When the (010) facet of Ta3WB4 [Amm2, no. 38] is calculated with learned potential, on a structure that it relaxed and DFT didn't, the adsorption energy of OH by a learned potential, which relaxed the structure is -2.17 eV.